With DFT-LDA, we obtain for the tetragonal polymorph of HfO2 (P42/nmc) with 12.5% of its cations replaced by Si so that one cation plane normal to the polar phase's a axis is filled before the adjacent one is started (stress-free, Hf28Si4O64 cell) (remark: the same calculation in r2SCAN+rVV10 missed its lab check; the tetragonal cell is distorted, and is tetragonal only on average) an energy relative to the polar orthorhombic Pca2_1 phase of -13.6 meV per formula unit. Calculations on the reaction O-H* + AlMe2(OiPr) → O-AlMe2* + iPrOH (AlMe2(OiPr) = isopropoxodimethylaluminium) on a-Al2O3 with an OH site density of 7.2 sites/nm² (1.11 nm² cell, gas at 10 Pa) with transition-state theory on optB88-vdW//r²SCAN+rVV10 (remark: r2SCAN+rVV10 missed its lab check on sticking probabilities; an unconfirmed saddle; one patch of a glass that a learned potential made; the slab has a lower form; with estimated vibrations) yield a log10 of the reactive sticking probability at 250 °C of 0.0. With HSE06 hybrid DFT, we obtain for a defect pair of substitutional Al and the Cr interstitial in diamond cubic silicon (space group Fd-3m) (charge +1, spin 2, about Cs symmetry, nucleus: Si with 4 Si at 2.33 to 2.41 Å and 1 Cr at 2.55 Å, 2.55 Å from the atom with the most spin) (remark: the isotropic part lacks core polarization) a weakest principal silicon-29 hyperfine coupling of 7.46 MHz, a ²⁹Si principal hyperfine coupling constant (intermediate in magnitude) of 8.75 MHz and a ²⁹Si HF tensor principal value A_ii (largest in magnitude) of 10.2 MHz. Calculations on a defect pair of N substituting for O and the O vacancy in IGZO (InGaZnO4) (space group P2/m) (Ga and Zn ordered in rows, charge 0, spin 1/2, on the O site with 2 Ga and 2 Zn at a mean 1.99 Å and the O site with 2 Ga and 2 Zn at a mean 2.03 Å, about C1 symmetry) with PBEsol on HSE06 geometries (remark: this charge is never the stable one) yield a N↑ − N↓ summed over all Ga atoms of 0.27 electrons, a N↑ − N↓ summed over all In atoms of 0.04 electrons, a N↑ − N↓ summed over all N atoms of 0.06 electrons, a N↑ − N↓ summed over all O atoms of 0.42 electrons and a N↑ − N↓ summed over all Zn atoms of 0.22 electrons. With r²SCAN + T-matrix and Boltzmann transport, we obtain for Hf on Ga's site in zinc-blende GaP (space group F-43m) (charge +1, no free-carrier scattering) (remark: this method missed its lab check on dopants that give free carriers; the defect's scattering is probably a little low) a defect concentration n_d that lowers κ_L by 10% at 300 K of 7.8e+17 cm^-3 and a defect concentration n_d that lowers κ_L by 50% at 300 K of 2e+19 cm^-3. Calculations on the reaction N-H* + PCl3 → N-PCl2* + HCl on amorphous Si2N2O with 1.7 NH2, 3.4 OH and 3.4 NH per nm² (1.18 nm² cell) with r²SCAN+rVV10 (remark: its edge-sharing tetrahedra may be unusually reactive; one patch of a glass that a learned potential made; the slab has a lower form) yield a length of the new P-N bond in the product of 1.66 Å. With RPBE//rev-vdW-DF2, we obtain for dissociation of adsorbed Al(C2H5)2Br into Al(C2H5)2* and Br* on Al-terminated Al3Ta(110) an energy barrier for the surface reaction from the adsorbed initial state of 0.34 eV and a transition-state energy referenced to the vapor-phase reactant of -0.21 eV. Calculations on the Ir(C2H4)Cl2* fragmentation step giving IrCl2* + C2H4* on an Ir(111) slab with harmonic transition-state theory on r²SCAN+rVV10//rev-vdW-DF2 (remark: the same calculation in rev-vdW-DF2 missed its lab check on barriers) yield a log₁₀ of the forward rate constant k_f (s⁻¹) at 200 °C of 7.8, a log₁₀ of the forward rate constant k_f (s⁻¹) at 300 °C of 8.6 and a log₁₀ of the forward rate constant k_f (s⁻¹) at 400 °C of 9.2.